1. a-InGaZnO4 obtained at a quenching rate of 270 K ps⁻¹, H atom (neighbours In at 1.75 Å (which has 5 O), Zn at 1.99 Å (4 O); nearest O at 2.52 and 2.55 Å) at interstitial H (charge -1; as H on metal; nearest metals In at 1.8 Å, Zn at 2.0 Å, Zn at 2.5 Å, Ga at 3.2 Å and Zn at 3.2 Å): HSE06 on r²SCAN geometries (remark: such values missed their lab check, which had only other elements; a learned potential made the glass; usually not the lowest form at this charge; includes a lasting rearrangement of the glass) electric quadrupole coupling constant C_Q of the ²H nucleus 0.068 MHz, electric field gradient asymmetry parameter 0.07